zinc telluride (ZnTe), (1 1 0) facet, 8.7 Å thick film | HSE06@PBE | electron affinity 3.20 eV [experiment: ZnTe (F-43m): electron affinity 3.5 eV (approximate value)]
monoclinic ScGaO3 (space group C2/m), (1 0 0) facet, 12.5 Å thick film | DFT-PBEsol | electron affinity 2.99 eV
Sb2Se3 (space group Pnma), sheet, 2 layers | DFT (LDA) | electron affinity 4.39 eV [experiment: Sb2Se3 (Pnma): electron affinity 4.15 eV]
monoclinic ordered Sc0.6In0.4N (space group C2/m), (1 0 0) facet, 18.6 Å thick film | DFT (LDA) | electron affinity 3.52 eV